Calculated properties

When ordered Sn0.25Ge0.75Te0.125S0.125Se0.75 (space group Cm, no. 8) is calculated with DFT-HSE06 (remark: doubtful: it includes the strain energy of another functional's geometry), the energy of mixing ΔE_mix (reference states: SnGe3SSe3 and SnGe3TeSe3, both in space group Pm) is 5.463 meV atom⁻¹.